First-principles data

The etch reaction Ni(s) + 2 CH3COOH(g) → Ni(CH3COO)2(g) + H2(g) of bulk nickel (space group Fm-3m) was studied in rev-vdW-DF2//r²SCAN+rVV10 (remark: only r2SCAN+rVV10 has a lab check's verdict; a structure isn't fully relaxed; another spin state is close in energy), where its overall reaction energy per atom removed equals 1.37 eV.
A surface N atom (bonded to 3 Si, and to Ti of the adsorbate; 0.1 Å below the adsorbate-free surface's top heavy atom) beside intact adsorbed Ti(NMe2)4 on bare (0001) β-Si3N4 (adsorbed at an areal density of 0.67/nm²) was studied in PBEsol ΔSCF on r²SCAN+rVV10 geometries (remark: its lab check passed, but had no case like this; the surface is metastable, as it has a lower form; at best metastable, as a reacted form is lower), where its core-level N 1s binding energy (from the vacuum level of the adsorbate-free surface, calibrated to one measured line) equals 403.41 eV and its core-level N 1s binding-energy shift (relative to the substrate's own line) equals 0.59 eV.
Within rev-vdW-DF2//r²SCAN+rVV10, the reaction WF6 → WF5* + F* (dissociative adsorption) on clean Mo(110) (surface cell area 1.12 nm²) (remark: r2SCAN+rVV10 missed its lab check on barriers; a barrierless path may exist; a higher saddle may lie on the way; other bonds change too; the saddle covers only a later part of the step; the saddle covers only part of the step) is found to have a reverse barrier of 1.15 eV.
A C-on-O substitution (C_O) in m-zirconium(IV) oxide (3-fold Zr-coordinated O site, mean distance 2.09 Å, total magnetic moment 1 μB for q = +5 and 0 μB for q = +4, metastable configuration for q = +4) was studied in DD-r²SCAN (remark: it has rearranged away from the named sites; one charge is never the lowest (negative U); such values missed their lab check), where its vertical emission energy if radiative (electron capture at charge +5) equals 1.19 eV and its vertical photoionization energy (electron release from charge +4) equals 4.74 eV.
The 108 O atoms in a-InGaO (In:Ga = 1:1) (defect-free, melt-quenched sample 6) was studied in HSE06 on r²SCAN geometries (remark: such values missed their lab check; a learned potential made the glass), where its mean size of the quadrupole coupling C_Q of ¹⁷O (over all) equals 4.10 MHz, its mean size of the quadrupole coupling C_Q of ¹⁷O (over the 74 bonded to 3 metals) equals 4.82 MHz and its mean size of the quadrupole coupling C_Q of ¹⁷O (over the 34 bonded to 4 metals) equals 2.54 MHz.
Within HSE06, a Si atom (bonded to 1 H at 1.47 Å, 2 O at 1.65 to 1.67 Å and 1 N at 1.78 Å; bonded to the added H; 2.5 Å into the amorphous Si4O5N2 from the interface) at an O vacancy with added H (charge -1; 2.1 Å into the amorphous Si4O5N2 from the interface) in a stack of Si4O5N2 on Si(001) (remark: one small model of the interface) is found to have an intrinsic-atomic-orbital (IAO) charge of Si (ground state) of 1.47 e.
Within harmonic transition-state theory on RPBE//rev-vdW-DF2, the reaction cyclo[CH2CH2CH2CHCH]* → cyclo[CH2CH2CHCHCH]* + H* on Al-terminated NiAl(100) is found to have a log10 of the forward rate constant in s⁻¹ (200 °C) of 3.9, a log10 of the forward rate constant in s⁻¹ (300 °C) of 5.5, a log10 of the forward rate constant in s⁻¹ (400 °C) of 6.6, a log10 of the backward rate constant in s⁻¹ (300 °C, per site at unit coverages) of 3.6 and a log10 of the reaction probability per collision from the gas (300 °C) of -5.0.
Sb_4/ML-MoSe2 (ML = monolayer) (most stable configuration found, no reaction with the surface) was studied in r²SCAN+rVV10 (remark: this method missed its lab check), where its binding energy per atom against isolated adatoms (positive if bound) equals 2.15 eV, its energy to detach one atom as an isolated adatom equals 3.55 eV, its binding energy per atom against free atoms (positive if bound) equals 2.41 eV and its energy to split into adsorbed clusters of 2 and 2 atoms equals 3.28 eV.
Within PBEsol on HSE06 geometries, a Mn-on-Si substitution (Mn_Si) in sinoite (disilicon dinitride oxide) (charge +1, spin 1, about C1 symmetry, nucleus: N with 1 Mn at 1.76 Å and 2 Si at 1.76 Å, 1.76 Å from the atom with the most spin, the lower in isotropic coupling's size of 2 such) (remark: the sign means little, as η is near 1) is found to have a quadrupole coupling eQVzz/h of ¹⁴N of 1.22 MHz.
Within r²SCAN, an O atom (bonded to 3 Ga at 1.84 to 1.93 Å) in Ga2O3 in the amorphous state (defect-free, melt-quenched sample 6) (remark: such values missed their lab check; a learned potential made the glass) is found to have a quadrupole coupling C_Q of ¹⁷O of 5.36 MHz and a field-gradient asymmetry η of 0.39.
Within r²SCAN+rVV10, monoclinic (P21/c) HfO2 with Sn on 6.25% of the cation sites (clamped to the polar phase's (001) plane at 0% biaxial strain, in its own lowest orientation, one quasi-random Hf30Sn2O64 cell) (remark: not checked against measurements) is found to have an energy relative to the polar Pca21 film of -33.2 meV per formula unit.
H loss from cyclo[C(CH2CH3)CH2CH2CH2CH2]* to the surface, giving cyclo[C(CH2CH3)CH2CH2CH2CH]* + H*, on Rh(100) was studied in optB88-vdW//rev-vdW-DF2 (remark: not checked against measurements), where its reaction energy (each species adsorbed separately) equals -0.53 eV.
Within r²SCAN, an excess Zn atom in non-crystalline Ni60Nb40 (relaxed from the largest voids, site-averaged) (remark: a learned potential made the glass) is found to have a Bader charge of Zn (at rest) of -0.22 e, a Bader volume of Zn (at rest) of 12.8 Å³, a magnetic moment of Zn (at rest) of 0 μB and a distance from Zn to its nearest atom (at rest) of 2.34 Å.
A Ga atom (bonded to 5 O and 1 H; to 5 O without the defect; 1.85 Å from the defect) at interstitial H (charge -1; as H on metal; nearest metals Zn at 1.8 Å, Ga at 1.8 Å, Zn at 2.2 Å, Zn at 2.5 Å and Zn at 2.7 Å) in a-InGaZnO (In:Ga:Zn = 1:1:4) was studied in HSE06 on r²SCAN geometries (remark: such values missed their lab check; a learned potential made the glass; usually not the lowest form at this charge), where its quadrupole coupling C_Q of ⁷¹Ga equals -20.9 MHz.
An ordered monolayer of the amine C12H27N (R-NH2 → RNH2*, R = dodecyl) on α-Al2O3 (surface orientation (1-102), no adsorbates) was studied in rev-vdW-DF2 (remark: this kind of calculation missed its lab check), where its packing density with the lowest energy per molecule (out of 2.74 and 4.11) equals 4.11 molecules/nm².
Within r²SCAN, Al on Sc's site next to N on O's site in cubic Sc2O3 (space group Ia-3) (charge +4, C1 symmetry, atom: the defect's Al, with 3 O, 1 N and 2 Sc as neighbours) is found to have a single-atom (Einstein) wavenumber (stiffest axis, with all other atoms held) of 625 cm-1, a single-atom (Einstein) wavenumber (middle axis, with all other atoms held) of 562 cm-1 and a single-atom (Einstein) wavenumber (softest axis, with all other atoms held) of 442 cm-1.
SiF3CH3* → CH3* + SiF3* on Co/Si-terminated CoSi2(110) was studied in optB88-vdW//rev-vdW-DF2 (remark: the same calculation in rev-vdW-DF2 missed its lab check; DFT didn't follow the whole path), where its activation barrier from the adsorbed reactant equals 1.06 eV and its energy of the transition state relative to the gas-phase reactant equals 0.68 eV.
tetragonal (P42/nmc) HfO2 with Tm on 6.25% of the cation sites and compensating vacancies on 1.56% of the O sites (stress-free, one quasi-random Hf30Tm2O63 cell) was studied in LDA (remark: the same calculation in r2SCAN+rVV10 missed its lab check), where its energy relative to the polar Pca21 phase equals 27.6 meV per formula unit.
the gas-phase reaction In(NMe2)3 → In(NMe2)2 + NMe2 was studied in a collision-limit estimate on ωB97M-V//PBE0-D3(BJ) (remark: not checked against measurements), where its log10 of an upper bound on the high-pressure rate constant in s⁻¹ (300 °C) equals -0.9 and its log10 of an upper bound on the high-pressure rate constant in s⁻¹ (400 °C) equals 2.3.
a substitutional nitrogen impurity (N_O) in an amorphous oxide of Ga and Zn in the atomic ratio 1:2 (on a fourfold O site with Ga (1.89, 1.95 Å) and Zn (2.09, 2.15 Å) neighbors in the pristine host, Fermi energy at the conduction band edge, with respect to ½N2 and ½O2) was studied in DD-PBE0 (remark: a learned potential made the glass; not checked against measurements, and a related check on crystals missed; a single hole may be bound too weakly; one site in one model; may include the glass's own relaxation), where its formation energy (charge 0) equals 4.35 eV.
the gas-phase dissociation Zr(OMe)4(PH3) → Zr(OMe)3(PH3) + OCH3 was studied in PBE0-D3(BJ)//ωB97X-D3(BJ) (remark: not checked against measurements), where its bond dissociation energy at 0 K equals 4.51 eV.
A surface W atom (bonded to H and 10 W, and to Si of the adsorbate; level with the adsorbate-free surface's top heavy atom; one of 2 alike) beside intact adsorbed SiH2Cl2 on bare W(110) (coverage 0.88 per nm²) was studied in PBEsol ΔSCF on r²SCAN+rVV10 geometries (remark: its lab check passed, but had no case like this; at best metastable, as a reacted form is lower), where its core-level W 4f7/2 binding energy (from the Fermi level, calibrated to one measured line) equals 31.08 eV and its core-level W 4f7/2 binding-energy shift (relative to the substrate's own line) equals -0.31 eV.
a shorted capacitor of polar (Pca21) Hf0.5Zr0.5O2 (001) between Ag(111) electrodes (8 cation planes thick, ordered alloy, fcc Ag strained to fit the film, abrupt single-domain model, polarization counted from cubic fluorite) was studied in TASK on r²SCAN+rVV10 geometries (remark: the same calculation in r2SCAN+rVV10 missed its lab check; includes any change in the interface's bonding), where its change in the electron barrier on polarization switching (pointing away from the electrode minus toward it) equals -0.62 eV.
Within HSE06, the Sn–vacancy complex (Sn_Ge–V_Si) in zinc-blende SiGe (an ordered alloy, charge +1, spin 1/2, about Cs symmetry, nucleus: Si with 4 Ge at 2.40 Å, 6.09 Å from the atom with the most spin, mean of 2 alike) (remark: sensitive to the k-mesh) is found to have a net spin on the atom (in its Voronoi cell) of 0.014 electrons, a net s spin on the atom (in its PAW sphere) of 0.001 electrons, a net p spin on the atom (in its PAW sphere) of 0.005 electrons and a net d spin on the atom (in its PAW sphere) of 0.001 electrons.